Simulation summary

| Formula | Space group | System | Theory | Remark | Substitution energy [eV] |
|---|---|---|---|---|---|
| NbWMn4 | No. 216 | Mo atom occupying a W lattice site (Mo(W)), 1 in 4 | PET-OMat-S (machine-learned potential) | - | 0.05 |
| Ni5GeS2 | No. 139 | Br atom occupying a S lattice site (Br(S)), 1 in 8 | DFT-r2SCAN | doubtful: it includes the strain energy of another functional's geometry | 0.55 |
| Co2FeSi | Fm-3m | Na substituting for Co, 1 in 16 | OFR2 | doubtful: it includes the strain energy of another functional's geometry | 3.49 |
| VPd3Au12 | No. 123 | Co atom occupying a Pd lattice site (Co(Pd)) (site 2 of 2), 1 in 6 | MACE-MPA-0 (machine-learned potential) | - | 1.32 |
| Li4SeO5 | No. 15 | vanadium atom occupying a Se lattice site, 1 in 4 | DFT-HSE06 | doubtful: it includes the strain energy of another functional's geometry | -4.31 |
| CaAl2O4 | No. 11 | Sn atom occupying an Al lattice site (Sn(Al)) (site 1 of 2), 1 in 8 | DFT-HSE06 | - | 6.87 |
| Cd3ZnSeTe3 | No. 25 | Sb atom occupying a Cd lattice site (Sb(Cd)) (next to 1 Se and 3 Te), 1 in 12 | PBEsol+D3(BJ) | doubtful: it includes the strain energy of another functional's geometry | 2.34 |
| Mg3N2 | Ia-3 | Ge substituting for N (site 2 of 2), 1 in 16 | DFT-PBEsol | - | 5.07 |
| PuIr2 | Fd-3m | Ca substituting for Pu, 1 in 8 | PET-OMat-S (machine-learned potential) | - | 1.34 |
| TaNbMo5P7 | P3m1 | As substituting for P (site 2 of 7), 1 in 21 | DFT-r2SCAN | - | 0.84 |
| 1T-TiSe2 | No. 164 | Te atom occupying a Ti lattice site (Te(Ti)), 1 in 9 | HSE06+D3(BJ) | - | 4.40 |
| Hf5ZrC4N2 | No. 156 | Cl atom occupying a C lattice site (Cl(C)) (site 1 of 4), 1 in 16 | r²SCAN+SOC | doubtful: it includes the strain energy of another functional's geometry | 3.32 |
| LaIrPtGa2 | No. 67 | Au atom occupying a Pt lattice site (Au(Pt)), 1 in 6 | DFT-HSE06 | doubtful: it includes the strain energy of another functional's geometry | 1.14 |
| NbW3S7Te | No. 156 | N atom occupying a S lattice site (N(S)) (site 4 of 7), 1 in 21 | SevenNet-0 (machine-learned potential) | doubtful: it includes the strain energy of another functional's geometry | 2.89 |
| MgPb7Se8 | No. 2 | Sn atom occupying a Pb lattice site (Sn(Pb)) (site 3 of 4), 1 in 14 | SevenNet-l3i5 (machine-learned potential) | - | 0.25 |
| Sn4Sb3Te | Cmmm | I substituting for Te, 1 in 4 | DFT (LDA) | doubtful: it includes the strain energy of another functional's geometry | -0.77 |
| BaIr2Ga3 | Cmcm | Al substituting for Ga (6-fold site), 1 in 12 | DFT (LDA) | doubtful: it includes the strain energy of another functional's geometry | -0.53 |
| cubic double perovskite Sr2AlNbO6 | - | Rh atom occupying an Al lattice site (Rh(Al)), 1 in 4 | DFT-HSE06 | - | 5.66 |
| La5Ir2Sn | No. 69 | Al atom occupying a Sn lattice site (Al(Sn)), 1 in 4 | r²SCAN+SOC | - | 1.53 |
| Mg3Cd2HgS6 | Cm | Cu substituting for Cd (site 2 of 2), 1 in 6 | DFT-PBEsol | - | 1.68 |
| AuCoS2 | No. 194 | Pb atom occupying a Co lattice site (Pb(Co)), 1 in 8 | mBEEF | doubtful: it includes the strain energy of another functional's geometry | 3.29 |
| Ca3Cu2Zn2Sb4 | P-3m1 | Li substituting for Zn, 1 in 6 | DFT-PBEsol | - | -0.92 |
| CaRuRhC2 | No. 119 | Pd atom occupying a Ru lattice site (Pd(Ru)), 1 in 5 | MACE-MPA-0 (machine-learned potential) | - | 0.96 |
| InGa4AlP6 | No. 25 | Sn atom occupying a Ga lattice site (Sn(Ga)) (site 2 of 4), 1 in 8 | SevenNet-l3i5 (machine-learned potential) | - | 0.78 |